First-principles data

r2SCAN+rVV10 run on amorphous Si3N4 with 4.3 NH2 and 4.3 NH per nm², tricarbonyl(trimethylenemethane)ruthenium adsorbed on a full inhibitor layer of methanesulfonic acid (bound by MeSO3H + NH2* → CH3SO3* + NH3; 3.4 per nm²), less one molecule per cell,, 1.16 nm² cell (remark: one patch of a glass that a learned potential made; the slab has a lower form) finished: shortest distance from the molecule's O to the surface's H = 2.28 Å, height of the precursor's Ru above the undisturbed layer's top heavy atom = 1.3 Å, net Bader charge of the adsorbed molecule = -0.01 e
r2SCAN+rVV10 run on amorphous SiO₂ film surface with an areal OH density of 4.1/nm², dicobalt hexacarbonyl tert-butylacetylene adsorbed, 1.45 nm² cell (remark: one patch of a glass that a learned potential made; the slab has a lower form) finished: shortest distance from the molecule's O to the surface's H = 2.08 Å, net Bader charge of the adsorbed molecule = 0.00 e